First-principles data

DFT-r2SCAN run on amorphous InGaZnO4 of low density (5.24 g/cm³), O atom (bonded to 2 In and 1 Ga at 1.83 to 2.21 Å), defect-free, quenched sample 7 (remark: such values missed their lab check; a learned potential made the glass) finished: quadrupole coupling C_Q of ¹⁷O = 5.63 MHz, field-gradient asymmetry η = 0.12